Calculated properties

When Au1 Pd1 Se2 (space group R-3m) is calculated with r2SCAN meta-GGA, the plasma frequency ω_p is 3.93 eV, the √⟨v_F²⟩ is 5.26 ×10⁵ m/s, the figure of merit ρ_0λ is 17.6 ×10⁻¹⁶ Ω m², the min. plasma freq. is 3.52 eV, the maximum plasma frequency is 4.64 eV and the ρλ product along the best axis is 12.1 ×10⁻¹⁶ Ω m². When C2 Ir1 La1 (space group Cc) is calculated with r2SCAN meta-GGA, the ρλ product along the least favorable axis is 239 ×10⁻¹⁶ Ω m². When Pt1 Rh1 Ru2 (space group P4mm) is calculated with r2SCAN meta-GGA, the shear modulus G is 171 GPa, the Young modulus is 432 GPa, the ν is 0.26, the theoretical density is 14.8 g cm⁻³, the K is 304 GPa and the universal elastic anisotropy (A_U) is 0.26. When As1 Br1 Ge1 Hg1 (space group P3m1) is calculated with r2SCAN+rVV10 shifted to the HSE06 gap, the theoretical optical absorption onset relative to E_g is 0.29 eV, the photon energy at which the direct absorption coefficient reaches 10 μm⁻¹ is 2.39 eV, the α at 589 nm (direct transitions only) is 1.2 per μm and the maximum theoretical PV efficiency for a 0.5-micrometer-thick absorber (direct absorption only) is 16.9 %. We ran HSE06 hybrid DFT on chromium antimonate (CrSbO4) (space group I-4m2) and found that its maximum magnitude of the atomic-sphere moment μ(Cr) is 2.47 μB. We ran r2SCAN meta-GGA on Sr2Si5N8 (space group Pmn21) and found that its Si 3p electron count per atom (filled states) is 1.2, its barycentre of the filled part of the Si 3p band referenced to the valence band edge E_v is -5.15 eV, its N 2p electron count per atom (filled states) is 4.6 and its barycentre of the filled part of the N 2p band referenced to the valence band edge E_v is -3.43 eV. We ran r2SCAN+rVV10 shifted to the HSE06 gap on C14H13IN2O3 (space group P-1) and found that its index of refraction at 32° to the b-axis for a wavelength of 589 nm is 1.69, its index of refraction at 39° to the a-axis for a wavelength of 589 nm is 1.95 and its refractive index (589 nm, 30° from c) is 2.40. When Cl5 Pu1 Tl1 (space group C2/c) is calculated with r2SCAN+rVV10, the site-projected magnetic moment of Pu is 3.83 μB. We ran r2SCAN meta-GGA on orthorhombic potassium sulfocyanate and found that its bandgap pressure coefficient α_P is -64.2 meV/GPa, its theoretical bandgap volume deformation potential α_V is 1.16 eV, its theoretical dE_g^dir/d ln V is 1.61 eV and its K is 18.0 GPa. We ran HSE06 hybrid DFT on Ba4GeP4 (space group P42/nmc) and found that its theoretical electronic band gap is 0.98 eV. When C6H9CdCl2N3S (space group P-1) is calculated with r2SCAN+rVV10, the effective mass of electrons is 7.80 m0. We ran r2SCAN meta-GGA on Ca2IrPdSn4 (space group Amm2) and found that its reflectivity at 450 nm is 48 %, its reflectivity at 550 nm is 47 %, its reflectivity at 633 nm is 49 % and its reflectivity at 650 nm is 49 %. We ran r2SCAN meta-GGA on Ba3 Mn2 O9 Sc1 (space group P6_3/mmc) and found that its mean local plus induced spin moment per Mn atom is 2.49 μB. We ran HSE06 hybrid DFT on Cr1 O12 Y6 (space group R-3) and found that its theoretical electronic band gap is 1.85 eV. We ran r2SCAN+rVV10 on Cl15 Mn1 Zr6 (space group Im-3m) and found that its nearest-neighbour Mn–Zr distance is 2.45 Å and its nearest-neighbour Zr–Cl distance is 2.55 Å. We ran r2SCAN+rVV10 on ZnSO4·4H2O (space group P21/c) and found that its Bader volume averaged over Zn sites is 8.7 Å3, its Bader volume averaged over H sites is 1.8 Å3, its Bader volume averaged over S sites is 3.5 Å3 and its Bader volume averaged over O sites is 15.7 Å3. When CH3LiO3 (space group Pna21) is calculated with r2SCAN+rVV10, the effective mass of holes in the c direction is 6.8 m0, the m_h* along a is 14 m0 and the effective mass of holes in the b direction is 20 m0. When Cl7 Hg3 Rb1 (space group C2/m) is calculated with r2SCAN+rVV10 shifted to the HSE06 gap, the index of refraction at 42° to the a-axis for a wavelength of 589 nm is 1.82, the index of refraction for b-polarized light (589 nm) is 1.95 and the refractive index (589 nm, 36° from c) is 2.14. When Ba1 Ir1 O6 Te1 (space group P312) is calculated with r2SCAN meta-GGA, the formation enthalpy is -1.59 eV atom⁻¹. We ran r2SCAN meta-GGA on Ag1 Al1 O8 Se2 (space group P-3) and found that its single-crystal elastic constant C15 is 2.9 GPa. We ran r2SCAN+rVV10 on In9SnTe6 (space group I4/m) and found that its Sn-site V_zz is -5.83 ×10²¹ V/m² and its electric field gradient asymmetry η at the tin nucleus is 0.00. We ran r2SCAN meta-GGA on Ba2 Ga6 Ir1 (space group P-3m1) (remark: elastically unstable) and found that its theoretical density is 6.85 g cm⁻³. We ran HSE06 hybrid DFT on In2 O6 V1 Zn1 (space group P1) and found that its theoretical smallest direct band-gap energy E_g,dir is 2.92 eV. When GaTeBr (space group Cmc21) is calculated with r2SCAN+rVV10, the bandgap pressure coefficient α_P is -25.8 meV/GPa, the theoretical bandgap volume deformation potential α_V is 0.46 eV, the theoretical dE_g^dir/d ln V is -0.80 eV and the K is 18.0 GPa.